Simulation summary

* YSc3InN5 (space group Imm2): PET-OMAD-S (machine-learned potential) incompressibility 185 GPa